## AuCu₂Li (I4̄m2), (110) plane strained biaxially by +1.6%
LAK results
near-Fermi-level density of states (DOS, window half-width ≈ 0.2 eV): 0.251 states/eV per atom
⟨vF⟩: 10.37 10⁵ m/s

## LiAgGa₂Sn₂Se₈ (Imm2)
HSE results
theoretical Eg^dir: 1.082 eV

## Li₅SbO₅ (C2/m), in the unit cell of Li₅BiO₅
r²SCAN results
remark: doubtful
harmonic mean of the directional hole effective masses: 2.807 m_0

## BeHg₃STe₃ (R3m)
rVV10 results
remark: doubtful: it includes the strain energy of another functional's geometry
ΔEf: -0.07 eV/atom